Simulation summary

With HSE06 hybrid DFT, we obtain for SnPb2P2Se6 (P3) (remark: doubtful: it includes the strain energy of another functional's geometry) a ΔE_mix vs. P-3 Sn3P2Se6 and P-3 Pb3P2Se6 of 2.324 meV atom⁻¹.